[r²SCAN+rVV10//rev-vdW-DF2] the reaction Al(Me-amd)(CH3)2* → Al(Me-amd)(CH3)* + CH3* on Al/Co-terminated CoAl(110), Me-amd: N,N'-dimethylacetamidinate (remark: the same calculation in rev-vdW-DF2 missed its lab check; a bond is so stretched that an adsorbate may be little more than its pieces; the slab's lower magnetic state isn't used): energy barrier for the surface reaction from the adsorbed initial state = 0.40 eV